Calculated properties

Within GGA-PBEsol, In2O3 (space group Cmc21) (+3% biaxial strain in the (001) plane) is found to have a mean electron effective mass of 0.26 electron masses. Experimentally, unstrained In2O3 (Ia-3) has an electron mass of 0.3 m_e (crystalline).
Within GGA-PBEsol, Ga4In3P6As (space group Cm) (-1.5% isotropic strain within the (100) plane) is found to have a mean electron effective mass of 0.08 electron masses.
Within r²SCAN, Ca2ZrO4 (space group I4/mmm) (remark: doubtful) is found to have a mean electron effective mass of 0.55 electron masses.
CsBrF6 (space group R-3m) (-1.5% uniaxial strain along [0001]) was studied in HSE, where its mean electron effective mass equals 1.85 electron masses.
Sr9Te2SeC9 (space group P-62m) (in the Ca9Te2SeC9 lattice) was studied in rSCAN, where its mean electron effective mass equals 1.27 electron masses.
carbon bisulfide (CS2) (space group Cmce) (under 3 GPa) was studied in DFT-LDA (remark: doubtful), where its mean electron effective mass equals 1.00 electron masses.
Within HSE, strontium calcium nitride (SrCa2N2) (space group P-3m1) is found to have a mean electron effective mass of 0.26 electron masses.
Within GGA-PBEsol, cesium mercury thallium chloride (CsHgTlCl6) (space group P312) (+1% axial strain in the [11-20] direction) is found to have a mean electron effective mass of 0.86 electron masses.
C2H6Te2 (space group P212121) was studied in HSE06+D3(BJ), where its mean electron effective mass equals 1.00 electron masses.
Within r²SCAN, FrCrSe2 (space group R-3m) is found to have a mean electron effective mass of 0.37 electron masses.
calcium magnesium titanium oxide (CaMgTi4O10) (space group Amm2) (+1% axial strain in the [001] direction) was studied in r2SCAN+D3(BJ) (remark: doubtful), where its mean electron effective mass equals 1.35 electron masses.
Within GGA-PBEsol, Na3TaF8 (space group C2/c) (remark: doubtful) is found to have a mean electron effective mass of 6.81 electron masses.
Within HSE06+D3, C6H6In2F2O4 (space group P-1) (at 1 GPa) is found to have a mean electron effective mass of 0.90 electron masses.
beta-krypton(II) fluoride (space group P42/mnm) was studied in MGGAC (remark: doubtful), where its mean electron effective mass equals 1.61 electron masses.
Ga2AlB2As5 (space group Cm) (+1% biaxial strain in the (010) plane, other dimensions held) was studied in GGA-PBEsol (remark: doubtful: the gap is so narrow that the bands may be inverted), where its mean electron effective mass equals 0.32 electron masses.
Within GGA-PBEsol, ordered Zn0.875Hg0.125Se0.875Te0.125 (space group P3m1) (-1% axial strain in the [0001] direction) (remark: doubtful: the gap is so narrow that the bands may be inverted) is found to have a mean electron effective mass of 0.06 electron masses.
Within rSCAN, TiSiC2 (space group R3m) (R3m ordering, 38% unlike pairs) (remark: doubtful) is found to have a mean electron effective mass of 0.96 electron masses.
A sheet of Hf4ZrSe10 was studied in r²SCAN (remark: doubtful: the result may have an error that comes from the set-up or the analysis), where its mean electron effective mass equals 0.38 electron masses.
Within GGA-PBEsol, Zn4AlGaO7 (space group P63/mmc) (-1.5% biaxial strain in the (0001) plane) is found to have a mean electron effective mass of 0.21 electron masses.
C2H7N3O2 (space group P-1) (under 2 GPa) was studied in MS1, where its mean electron effective mass equals 3.12 electron masses.
Within r2SCAN+SOC, macedonite (lead(II) titanate) (+1.5% shear, axes [110] and [001]) (remark: doubtful) is found to have a mean electron effective mass of 1.04 electron masses.
Within vdW-DF-cx, potassium thallium iodide (KTlI2) (space group R-3m) (under 2 GPa) is found to have a mean electron effective mass of 0.37 electron masses.
Within BLYP, Mg5ZnSe3Te3 (space group P3m1) (+1.5% biaxial strain in the (11-20) plane, other dimensions held) is found to have a mean electron effective mass of 0.16 electron masses.
NbHfCaNaO6 (space group F-43m) was studied in r²SCAN, where its mean electron effective mass equals 0.52 electron masses.
Within r2SCAN+rVV10, C10H4Cl5NO2S (space group P-1) (uniaxial ε_[001] = -3%, ε_⊥ = 0) (remark: doubtful) is found to have a mean electron effective mass of 4.02 electron masses.
Within AK13, GeAs2O7 (space group P63/m) is found to have a mean electron effective mass of 0.58 electron masses.
Y2ScInN4 (space group C2/m) was studied in LAK, where its mean electron effective mass equals 0.40 electron masses.
potassium silver fluoride (KAgF2) (space group Pmma) was studied in r²SCAN, where its mean electron effective mass equals 0.48 electron masses.
HfGeO4 (space group I41/a) was studied in GGA-PBEsol, where its mean electron effective mass equals 0.73 electron masses.
Within GGA-PBEsol, potassium sodium zinc oxide (KNaZn3O4) (space group Cm) (+1.5% isotropic strain within the (001) plane) is found to have a mean electron effective mass of 0.25 electron masses.
A sheet of NbSe2Cl2 (-1% uniaxial strain in its plane, at right angles to a shortest lattice vector) was studied in HSE, where its mean electron effective mass equals 1.21 electron masses.
Within r²SCAN, Lu3O4I (space group P4/mmm) is found to have a mean electron effective mass of 0.78 electron masses.